First-principles data

At the GGA-PBEsol level, orthorhombic Ta5In3 (No. 65) shows an electronic DOS in a window of about ±0.2 eV centered on the Fermi energy of 0.561 states/eV per atom, a G_H of 67.63 GPa, an E_VRH of 178.6 GPa, a ν (Hill average) of 0.321, a polycrystalline longitudinal sound velocity of 4.283 km s⁻¹ and a speed of sound (shear waves, polycrystal) of 2.201 km s⁻¹.
At the WC level, rhombohedral V2Mn3Si (No. 166) (remark: doubtful) shows an electronic DOS in a window of about ±0.2 eV centered on the Fermi energy of 1.078 states/eV per atom, a spin polarization near E_F of 45.97 % and a largest local spin magnetic moment μ_spin of 1.304 μB.
At the OFR2 level, CaScTaAu2 (I-4m2) shows an electronic DOS in a window of about ±0.2 eV centered on the Fermi energy of 1.030 states/eV per atom.
According to DFT-LDA, MnCr7 (I4/mmm) (remark: doubtful: the run may have ended in a false, metastable or unconverged electronic or spin state) has an electronic DOS in a window of about ±0.2 eV centered on the Fermi energy of 1.204 states/eV per atom and a largest local spin magnetic moment μ_spin of 0.000 μB.
According to GGA-PBEsol, hexagonal Mo4ZnSiC2 (No. 187) (fixed Mo4ZnGaC2 cell) (remark: doubtful: the average over energy may be far from the value at the Fermi level itself, and can even change the other way) has an electronic DOS in a window of about ±0.2 eV centered on the Fermi energy of 0.487 states/eV per atom.
According to BEEF-vdW, trigonal SrScAu2Ga2 (No. 164) has an electronic DOS in a window of about ±0.2 eV centered on the Fermi energy of 0.498 states/eV per atom.
At the r2SCAN+rVV10 level, rhombohedral ordered Ge2.5Si0.5C (No. 160) shows an electronic DOS in a window of about ±0.2 eV centered on the Fermi energy of 0.098 states/eV per atom.
At the OFR2 level, tetragonal La2AgAl7 (No. 115) shows an electronic DOS in a window of about ±0.2 eV centered on the Fermi energy of 0.301 states/eV per atom.
At the TM level, hexagonal Ti2Te (No. 194) shows an electronic DOS in a window of about ±0.2 eV centered on the Fermi energy of 0.609 states/eV per atom.
At the DFT-LDA level, Ba2AuIn3 (Cm) (at 4 GPa) shows an electronic DOS in a window of about ±0.2 eV centered on the Fermi energy of 0.698 states/eV per atom.
According to HSE06 hybrid DFT, MoRu (Pmma) has an electronic DOS in a window of about ±0.2 eV centered on the Fermi energy of 0.846 states/eV per atom.
According to GGA-PBEsol, tetragonal NbCd2Ag (No. 123) has an electronic DOS in a window of about ±0.2 eV centered on the Fermi energy of 0.541 states/eV per atom, an average electron speed at the Fermi level of 5.509 10⁵ m/s, a G_H of 35.58 GPa, an E_VRH of 97.06 GPa, a C11 of 196.2 GPa and a C12 of 58.94 GPa.
At the r2SCAN meta-GGA level, tetragonal CaPt3B (No. 99) (fixed LaPt3B cell) shows an electronic DOS in a window of about ±0.2 eV centered on the Fermi energy of 0.345 states/eV per atom, a direction-averaged Drude plasma frequency of 4.740 eV, a Drude plasma frequency for light polarized in the basal plane of 4.633 eV, a c-axis unscreened plasma energy of 4.947 eV, a ρ_0λ averaged over transport directions of 14.79 10⁻¹⁶ Ω m² and a basal-plane ρλ of 16.28 10⁻¹⁶ Ω m².
At the GGA-PBEsol level, InTe (Fm-3m) (-1.2% biaxial strain in the (111) plane) shows an electronic DOS in a window of about ±0.2 eV centered on the Fermi energy of 0.453 states/eV per atom, an average electron speed at the Fermi level of 10.24 10⁵ m/s, an E(ε) − E(0) of 1.691 meV per atom and an average in-plane stress (σ_xx + σ_yy)/2 (tensile > 0) of -0.769 GPa.
At the SG4 level, rhombohedral In3BAsSb3 (No. 160) shows an electronic DOS in a window of about ±0.2 eV centered on the Fermi energy of 0.110 states/eV per atom.
According to HSE06 hybrid DFT, trigonal ZrNbMo4 (No. 164) (fixed WNbMo4 cell) has an electronic DOS in a window of about ±0.2 eV centered on the Fermi energy of 0.556 states/eV per atom.
At the r2SCAN meta-GGA level, monoclinic Au4AgIn (No. 12) (under uniaxial strain of +1.6% in the [001] direction) shows an electronic DOS in a window of about ±0.2 eV centered on the Fermi energy of 0.301 states/eV per atom, an E(ε) − E(0) of 0.702 meV per atom and a tension-positive uniaxial stress of 0.412 GPa.
According to HSE06 hybrid DFT, trigonal In2GaPBi2 (No. 156) has an electronic DOS in a window of about ±0.2 eV centered on the Fermi energy of 0.061 states/eV per atom.
According to HSE06 hybrid DFT, monoclinic TaRh (No. 11) has an electronic DOS in a window of about ±0.2 eV centered on the Fermi energy of 0.515 states/eV per atom and an average electron speed at the Fermi level of 5.720 10⁵ m/s.
At the DFT-LDA level, orthorhombic ScGaB2N4 (No. 65) shows an electronic DOS in a window of about ±0.2 eV centered on the Fermi energy of 0.150 states/eV per atom.
According to LAK, tetragonal Ti2V2Au (No. 139) has an electronic DOS in a window of about ±0.2 eV centered on the Fermi energy of 1.047 states/eV per atom.
At the HSE06 hybrid DFT level, Sc3Se2S (Immm) (+1% uniaxial strain along [001]) shows an electronic DOS in a window of about ±0.2 eV centered on the Fermi energy of 0.398 states/eV per atom, an E(ε) − E(0) of 0.613 meV per atom and a tension-positive uniaxial stress of 0.964 GPa.
At the revTPSS level, LaCu4Pd (F-43m) (on the lattice of LaPt4Pd) shows an electronic DOS in a window of about ±0.2 eV centered on the Fermi energy of 0.708 states/eV per atom.
At the LDA+SOC level, tetragonal Sc2HfInC (No. 123) (under uniaxial strain of +0.5% in the [110] direction) shows an electronic DOS in a window of about ±0.2 eV centered on the Fermi energy of 0.427 states/eV per atom.
According to DFT-LDA, orthorhombic NbWS4 (No. 38) has an electronic DOS in a window of about ±0.2 eV centered on the Fermi energy of 0.440 states/eV per atom.
According to DFT-LDA, orthorhombic Pd3HgO6 (No. 65) has an electronic DOS in a window of about ±0.2 eV centered on the Fermi energy of 0.222 states/eV per atom.
According to AM05, LuTe (P-6m2) (on the lattice of ZrTe) has an electronic DOS in a window of about ±0.2 eV centered on the Fermi energy of 0.926 states/eV per atom and an average electron speed at the Fermi level of 3.960 10⁵ m/s.
According to vdW-DF3-opt2, orthorhombic VCr3B2 (No. 42) (under uniaxial strain of +1.6% in the [001] direction, other dimensions fixed) has an electronic DOS in a window of about ±0.2 eV centered on the Fermi energy of 0.826 states/eV per atom, an E(ε) − E(0) of 3.856 meV per atom and a tension-positive uniaxial stress of 8.057 GPa.
According to DFT-LDA, tetragonal ScAuAg (No. 107) (under uniaxial strain of -2% in the [110] direction) has an electronic DOS in a window of about ±0.2 eV centered on the Fermi energy of 0.355 states/eV per atom, an average electron speed at the Fermi level of 5.530 10⁵ m/s, an E(ε) − E(0) of 4.831 meV per atom and a tension-positive uniaxial stress of -4.397 GPa.
At the OFR2 level, hexagonal YNb2B6 (No. 191) shows an electronic DOS in a window of about ±0.2 eV centered on the Fermi energy of 0.237 states/eV per atom.
According to MS-PBEl, orthorhombic WNbC2 (No. 38) (fixed WMoC2 cell) has an electronic DOS in a window of about ±0.2 eV centered on the Fermi energy of 0.566 states/eV per atom.
According to HSE06 hybrid DFT, TiV4W (F-43m) (remark: doubtful: the cell's symmetry or starting geometry may have kept it from a lower structure) has an electronic DOS in a window of about ±0.2 eV centered on the Fermi energy of 1.298 states/eV per atom.